Computed values

r2SCAN+rVV10 run on vacuum-separated Hf0.5Zr0.5O2 (111) slab containing 3 cation planes and constructed from the non-centrosymmetric orthorhombic structure (space group Pca2_1), polar axis c, Hf and Zr in alternate planes, in-plane lattice relaxed, with areas as cut, bare (remark: not checked against measurements) finished: lower principal in-plane strain from the bulk's lattice (positive if tensile) = -2.51 %, higher principal in-plane strain from the bulk's lattice (positive if tensile) = -2.14 %
r2SCAN+rVV10 run on a free-standing (110) film of 5 cation layers cut from polar orthorhombic (Pmn21) HfO2, indexed on a 3.4 × 5.1 × 3.8 Å cell, in-plane lattice relaxed, with areas as cut, bare (remark: not checked against measurements; the film left that phase as it relaxed, and what it became depends on the search) finished: lower principal in-plane strain from the bulk's lattice (positive if tensile) = -8.31 %, higher principal in-plane strain from the bulk's lattice (positive if tensile) = -2.14 %, energy gained by relaxing the in-plane lattice = 80.9 meV per cation